With r2SCAN, we obtain for Au4In4Sn3Sb [Pm] (remark: doubtful) an energy of mixing from AuInSn and AuInSb in the Amm2 structure of 3.432 meV/atom.